Computed values

tetragonal Ir2SrAs2 (I4/mmm, #139), (001) facet by r2SCAN+rVV10 -> γ_surf 0.8 J/m^2
CsIn9As8Te2 (I-4m2), (001) surface by DFT-r2SCAN (remark: may be polar) -> γ_surf 0.7 J/m^2
orthorhombic TaBi3O7 (C2221, #20), (110) facet by DFT-r2SCAN -> γ_surf 0.5 J/m^2
LaAl3C3 (P63/mmc), (10-11) surface by r2SCAN+rVV10 -> γ_surf 1.7 J/m^2
trigonal MoVTi (P3m1, #156), (01-12) facet by DFT-r2SCAN -> γ_surf 2.5 J/m^2
cubic BeZn3Te4 (P-43m, #215), (210) facet by DFT-r2SCAN -> γ_surf 0.4 J/m^2
tetragonal Rh2Ni4Ac3B6C3 (I4/mmm, #139), (112) facet, without spin polarization by DFT-r2SCAN -> γ_surf 1.3 J/m^2
Ti4Ta3GaAlC6 (P2/m), (001) surface by DFT-r2SCAN -> γ_surf 1.1 J/m^2
LiNbFeSi (F-43m), (210) surface, no spin by DFT-r2SCAN -> γ_surf 2.4 J/m^2
antiperovskite GaNi3N, (100) facet, without spin polarization by DFT-r2SCAN -> γ_surf 1.3 J/m^2
hexagonal Ti4SiN3 (P63/mmc, #194), (20-23) facet by DFT-r2SCAN -> γ_surf 2.0 J/m^2
trigonal Ag2BaGeS4 (P3121, #152), (10-10) facet by r2SCAN+rVV10 -> γ_surf 0.6 J/m^2
tetragonal Al2HgSiAs4 (I-4, #82), (110) facet by r2SCAN+rVV10 (remark: may be polar) -> γ_surf 0.8 J/m^2
Rb3CrSe4 (Pnma), (021) surface by r2SCAN+rVV10 -> γ_surf 0.3 J/m^2
MgS (Pnma), (101) surface by DFT-r2SCAN -> γ_surf 0.6 J/m^2
kesterite-type copper cadmium tin sulfide, (110) facet by r2SCAN+rVV10 -> γ_surf 0.9 J/m^2